SrCaCr2O5 [Pmmm, #47] / PBE (remark: not the ground state; doubtful: it includes the strain energy of another functional's geometry) / formation energy -2.23 eV/atom
MgZnSi2O6 [R3, #146] / r2SCAN / formation energy -2.67 eV/atom
Fe2PtPd [I4/mmm, #139] / PBEsol / formation energy -0.13 eV/atom
WVS2Se2 [P3m1, #156] / PBEsol (remark: doubtful: it includes the strain energy of another functional's geometry) / formation energy -0.79 eV/atom
Cs2Al2SO3 [R-3m] / PW91 / formation energy -2.29 eV/atom
Ga5Al2NAs6 [Cm, #8] / PBEsol / formation energy -0.28 eV/atom
TaP [P-6m2] / LDA / formation energy -1.04 eV/atom
AuCu4Al5 [Cm, #8] / SCAN (remark: doubtful: it includes the strain energy of another functional's geometry) / formation energy -0.37 eV/atom
NbNi4Sn [F-43m, #216] / PBEsol / formation energy -0.22 eV/atom
Tm2Ni7AsP3 [Pmn21, #31] / PBE / formation energy -0.82 eV/atom
ScCdInC2 [P-4m2, #115] / PBE / formation energy 0.75 eV/atom
NbCu [R-3m, #166] / SevenNet-l3i5 (machine-learned potential) / formation energy 0.36 eV/atom
Ag2W3O9 [P-3m1] / PBEsol / formation energy -1.73 eV/atom
6H-germanium carbide, initially P63mc, polymorph 2 / PBE (remark: doubtful: it includes the strain energy of another functional's geometry) / formation energy 0.40 eV/atom
InC6 [P6/mmm, #191] / optB88-vdW (remark: doubtful: it includes the strain energy of another functional's geometry) / formation energy 0.21 eV/atom
NbPbS2 [P63/mmc, #194] / PET-OMAD-S (machine-learned potential) / formation energy -0.98 eV/atom